DFT results

Q: What does HSE give for Ti4Ta2C5 (C2/m)?
A: The average DOS within approximately ±0.4 eV of the Fermi level is 0.249 states/eV per atom.

Q: What does WC give for HfTi4Al2C3 (R3m)?
A: The average DOS within approximately ±0.4 eV of the Fermi level is 0.356 states/eV per atom.